Computed values

CH2 adsorbed on Ru(10-11) was studied in rev-vdW-DF2, where its shortest C–Ru bond length between adsorbate and surface equals 2.06 Å, its shortest H–Ru bond length between adsorbate and surface equals 1.83 Å and its longest C–H bond in the adsorbed species equals 1.21 Å.